HSE06 predicts that Cu3Sc3SiSe8 (P-4, #81) has a theoretical Eg^dir of 2.556 eV.
PBEsol predicts that Mn3SeO8 (P2, #3) (remark: not the ground state; doubtful: the average over energy may be far from the value at the Fermi level itself, and can even change the other way) has a DOS within ~0.4 eV of EF of 0.340 states/eV per atom and a DOS spin polarization near EF of -33.09 %.